Y2Rh2In (C2/m), La substituting for Y, 1 in 12
functional: DFT (r2SCAN)
ΔE_sub: 0.31 eV

InSc3Y2N6 (P4mm), In-site Al, 1/4 substitution
functional: DFT (r2SCAN)
ΔE_sub: -1.88 eV

HfY2MgO6 (R3), O-site Se (site 1 of 2), 1/24 substitution
functional: WC
remark: doubtful: it includes the strain energy of another functional's geometry
ΔE_sub: 5.36 eV

eulytine (Bi4Si3O12), Bi-site Ti, 1/8 substitution
functional: hybrid DFT (HSE06)
ΔE_sub: -3.60 eV

A15 SnNb3, Nb-site In, 1/24 substitution
functional: PET-MAD-S 1.6 (machine-learned potential)
ΔE_sub: 0.83 eV

InCdSbS (R3m), Cd-site Cu, 1/7 substitution
functional: r²SCAN+D3(BJ)-ATM+SOC
remark: doubtful
ΔE_sub: 1.17 eV

TaTiGe (I4/mmm), Ta-site Nb, 1/10 substitution
functional: DFT (PBEsol)
ΔE_sub: -0.18 eV

SnRhLa (P31m), Sn-site Ga, 1/9 substitution
functional: DFT (PBEsol)
ΔE_sub: 0.42 eV

CoPtO4 (I41md), Cu substituting for Co, 1 in 4
functional: mBEEF
remark: doubtful: it includes the strain energy of another functional's geometry
ΔE_sub: 2.81 eV

BaPt2P3 (P21/c), Co substituting for Pt (site 1 of 3), 1 in 8
functional: DFT (r2SCAN)
ΔE_sub: 1.54 eV

AgC2N2H4S (P-1), Ag-site Zn, 1/6 substitution
functional: DFT (PBEsol)
ΔE_sub: 0.66 eV

CaPt4Ga6 (P-6m2), Hg substituting for Ga (5-fold site), 1 in 18
functional: DFT (r2SCAN)
ΔE_sub: 1.39 eV

SnZnAsSb (Cc), Sn-site Pb, 1/8 substitution
functional: SCAN+rVV10
remark: doubtful: it includes the strain energy of another functional's geometry
ΔE_sub: 0.37 eV

D022 Al3Ti, Al-site Cu (site 1 of 2), 1/27 substitution
functional: OFR2
remark: doubtful: it includes the strain energy of another functional's geometry
ΔE_sub: 1.09 eV

SnIn3Zn4Ba2 (C222), Zn-site Cu (site 2 of 3), 1/12 substitution
functional: DFT (r2SCAN)
remark: doubtful
ΔE_sub: 0.48 eV

RaI4 (P-1), Br substituting for I (site 2 of 4), 1 in 24
functional: DFT (PBEsol)
ΔE_sub: -0.36 eV

Al8Mo3 (C2/m), Al-site Pb (site 4 of 4), 1/24 substitution
functional: PET-OMat-S (machine-learned potential)
ΔE_sub: 3.07 eV

beta-InSe, In-site Mo, 1/16 substitution
functional: MACE-MPA-0+D3(BJ) (machine-learned potential)
ΔE_sub: 2.43 eV

BaHfN2 (P4/nmm), In substituting for Hf, 1 in 8
functional: DFT (r2SCAN)
ΔE_sub: 6.03 eV

Ag3Zr2 (I4/mmm), Zr-site Nb, 1/10 substitution
functional: r²SCAN+D3(BJ)
ΔE_sub: 0.85 eV

Hg4S2SeTe (I-42m), Te-site I, 1/4 substitution
functional: PET-OMat-S (machine-learned potential)
ΔE_sub: -0.36 eV

InGa4N5 (Cm), Mn substituting for Ga (site 3 of 4), 1 in 12
functional: DFT (r2SCAN)
ΔE_sub: 1.22 eV

Al2NiPtCo4 (C2/m), Al-site Ge, 1/8 substitution
functional: hybrid DFT (HSE06)
remark: doubtful: it includes the strain energy of another functional's geometry
ΔE_sub: 1.02 eV

AlCu3Te4 (P-43m), Al-site Ga, 1/4 substitution
functional: r²SCAN+rVV10
ΔE_sub: 0.63 eV

rocksalt CdSe, Se-site Sb, 1/27 substitution
functional: r²SCAN+D3(BJ)
remark: doubtful
ΔE_sub: 2.29 eV

Zn6Co6Mg (C2/m), Co-site Au (site 1 of 2), 1/12 substitution
functional: DFT (PBEsol)
ΔE_sub: -0.12 eV

Ga4Zn2Y3 (C2/m), Y-site Hf (site 2 of 2), 1/9 substitution
functional: hybrid DFT (HSE06)
ΔE_sub: 0.93 eV

SnNbTi2 (P4_2/mmc), Sn-site Ge, 1/8 substitution
functional: PET-OMat-S (machine-learned potential)
ΔE_sub: -0.35 eV

Bi2SnBa2 (Cc), Ba-site Sr (7-fold site), 1/12 substitution
functional: r²SCAN+SOC
remark: doubtful: it includes the strain energy of another functional's geometry
ΔE_sub: 0.31 eV

Ga2AuAgSe4 (I-4), Ag-site Mg, 1/5 substitution
functional: DFT (r2SCAN)
ΔE_sub: -1.21 eV

CdHg3ZnS5 (Cm), Ag substituting for Hg (site 3 of 3), 1 in 9
functional: DFT (r2SCAN)
ΔE_sub: 0.76 eV

famatinite Cu3SbS4 (I-42m), Sb-site Mn, 1/4 substitution
functional: DFT (PBEsol)
ΔE_sub: -0.87 eV